Calculated properties

| Compound | Symmetry | Case | Functional | Remark | Result |
|---|---|---|---|---|---|
| Pb$_2$AlTaO$_6$ | P4/mmm, No. 123 | applied [001]–[110] shear of +1.5% | DFT (PBEsol) | doubtful: the differences between the cells may be largely numerical noise or rounding | electron effective mass m* 0.41 m0 |
| Ga$_5$P$_4$As | Cm, No. 8 | - | AM05 | - | cell volume per atom 21.0 Å^3/atom |
| Ca2InSb | Amm2 | - | DFT (PBEsol) | - | formation energy -0.71 eV/atom |
| hexagonal molybdenum phosphide | - | - | DFT (PBE) | - | softest optical mode frequency at q = 0 (negative if unstable) 393.1 1/cm |
| Cu$_2$Al$_3$ | P$\bar{3}$m1, No. 164 | (0001) biaxial strain, ε = +0.8% | DFT (PBEsol) | - | cell volume per atom 14.7 Å^3/atom |
| rock-salt lead selenide | - | - | rev-vdW-DF2 | - | ΔE (vs. Pm$\bar{3}$m phase) -205.2 meV atom⁻¹ |
| titanium (Ti) | Im$\bar{3}$m, No. 229 | - | rev-vdW-DF2 | doubtful: the cell is unstable against strain in DFT | second-order elastic constant C$_{11}$ 98.32 GPa; second-order elastic constant C$_{12}$ 117.4 GPa; second-order elastic constant C$_{44}$ 36.80 GPa |
| BiSb$_7$ | R3m, No. 160 | - | MACE-MPA-0 (machine-learned potential) | - | formation energy 0.00 eV/atom |